With r2SCAN, we obtain for Ca2V2O7 (P-1) a density of 3.38 g/cm³, an energy above competing phases of -46 meV/atom and a cohesive energy of 6.05 eV/atom.
With DD-r²SCANH with spin-orbit coupling, we obtain for BiTiNbO6 (Pna21) an excess of the least direct gap over the band gap by DD-r2SCANH of 0.06 eV.
Calculations on a (201) slab of tetragonal Ti<sub>2</sub>Si (I4/mcm, No. 140) with r2SCAN yield a work function of 3.66 eV.
Calculations on BeZnGe2As4 (I-4) with r2SCAN yield a density of 5.10 g/cm³, an energy above competing phases of 9 meV/atom and a cohesive energy of 3.29 eV/atom.